First-principles data

Calculations on cubic RhPtAgIn in F-43m with r2SCAN yield a unscreened plasma energy of free electrons of 5.22 eV, a plasmonic quality −ε1/ε2 at 633 nm of 0.16, a sunlight absorbed by an opaque piece of 41 %, a daylight through a 10 nm film of 26 % and a mean interband ε2 from 800 to 2500 nm of 27.

Calculations on trigonal Cs3AgMg2Br9 in P-3m1 with r2SCAN+rVV10 yield a magnetisation of 0.025 T and a spin polarisation at Fermi level of -59 %.